DFT results

Within DFT (r2SCAN), IrPtW2 (P4/mmm, No. 123) is found to have a phonon-limited resistivity at 300 K of 12.4 μΩ cm.

Within DFT-PBEsol, Al6RhZn2 (P-62m, No. 189) is found to have a phonon-limited resistivity at 300 K of 19.8 μΩ cm.

HfN2Y (R-3m, No. 166) was studied in DFT-PBEsol, where its phonon-limited resistivity at 300 K equals 10.7 μΩ cm.

La2ScSn2 (Immm, No. 71) was studied in DFT-PBEsol, where its phonon-limited resistivity at 300 K equals 55.9 μΩ cm.

AlAuTa2 (Cmm2, No. 35) (using the Ta2AuZn cell parameters) was studied in DFT-PBEsol, where its phonon-limited resistivity at 300 K equals 25.2 μΩ cm.

CNTiZr (R3m, No. 160) (using the HfZrCN cell parameters) was studied in DFT-PBEsol, where its phonon-limited resistivity at 300 K equals 25.3 μΩ cm.

Within DFT-PBEsol, IrRh2Zn (I4/mmm, No. 139) is found to have a phonon-limited resistivity at 300 K of 11.1 μΩ cm.

AuInNiSn (P3m1, No. 156) ((11-20) in-plane biaxial strain of +1.5%) was studied in DFT (r2SCAN), where its phonon-limited resistivity at 300 K equals 9.8 μΩ cm.

In2PdZr (P4/mmm, No. 123) was studied in DFT-PBEsol, where its phonon-limited resistivity at 300 K equals 14.4 μΩ cm.

AuPdSi2Sr (I-4m2, No. 119) was studied in DFT (r2SCAN), where its phonon-limited resistivity at 300 K equals 20.9 μΩ cm.

Within DFT-PBEsol, VNiSi (C2/m) (on the lattice of TaNiSi) is found to have a phonon-limited resistivity at 300 K of 61.2 μΩ cm.

Within DFT-PBEsol, face-centered cubic platinum ((111) in-plane biaxial strain of +0.75%) is found to have a phonon-limited resistivity at 300 K of 7.9 μΩ cm. Measurements on unstrained Pt (Fm-3m) find a resistivity of 9.81 μΩ cm (273 K, bulk metal).